Task: estimate the r2SCAN+rVV10 result for Ge5La2 in Cmmm.
Answer: ΔHf -0.58 eV per atom

Task: estimate the r2SCAN, against HSE06's band edges result for a C interstitial in Ba2O3Zn in C2/c.
Answer: donor ionization energy ΔED from the conduction band edge 1.89 eV, energy of the defect's acceptor level (E_VBM = 0) 3.02 eV and deepest defect energy level (above the VBM or below the CBM, whichever is closer) 1.89 eV

Q: What does DFT (r2SCAN) give for Al2FeNi5 in Pbam?
A: The density ρ is 7.46 g/cm³, the signed distance to the hull of all other phases (positive above) is 17 meV atom⁻¹, the atomization energy per atom is 4.78 eV per atom and the density of states at the Fermi level is 0.45 per eV per atom.

Task: estimate the hybrid DFT (HSE06) result for NdO9Ta3 in P2_1/m (remark: 4f levels left out).
Answer: calculated smallest direct gap 4.99 eV and calculated band gap in the presence of spin-orbit coupling 4.72 eV

Q: What does DFT (r2SCAN) give for Ba4CuPd3 in Pmm2?
A: The density ρ is 6.21 g/cm³, the signed distance to the hull of all other phases (positive above) is 19 meV atom⁻¹, the atomization energy per atom is 3.49 eV per atom and the density of states at the Fermi level is 0.44 per eV per atom.

Q: What does DFT (r2SCAN) give for MgP4Si2Zn in I-4?
A: The density ρ is 2.81 g/cm³, the signed distance to the hull of all other phases (positive above) is 16 meV atom⁻¹ and the atomization energy per atom is 3.71 eV per atom.

Q: What does r2SCAN+rVV10 give for the (13-3) face of Cd2HgS3 in Cc?
A: The specific surface energy is 0.51 J/m².

Q: What does DFT (r2SCAN) give for the (114) face of B2Mn2Sc in I4/mmm?
A: The specific surface energy is 2.58 J/m².

Q: What does DFT (r2SCAN) give for the (210) face of O3RuY in Pnma?
A: The specific surface energy is 1.64 J/m².

Q: What does r2SCAN+rVV10 give for the (001) face of Al11NO15 in P1 (remark: may be polar)?
A: The specific surface energy is 1.93 J/m².

Q: What does r2SCAN+D4 give for Si2Te in Cmcm?
A: The density ρ is 3.91 g/cm³, the signed distance to the hull of all other phases (positive above) is 56 meV atom⁻¹ and the density of states at the Fermi level is 0.07 per eV per atom.

Task: estimate the hybrid DFT (HSE06) result for beta-arsenic(III) telluride in R-3m.
Answer: calculated smallest direct gap 0.60 eV and calculated band gap in the presence of spin-orbit coupling 0.42 eV
Experimentally, As2Te3 (monoclinic, C2/m) has a band gap of 1.0 eV (0 K).